When Tl3La3Se2STe3 in Cm is calculated with PBE0 (remark: doubtful: it includes the strain energy of another functional's geometry), the alloy formation enthalpy from the R3m parent compounds LaTlSeTe and LaTlSTe is -0.178 meV per atom.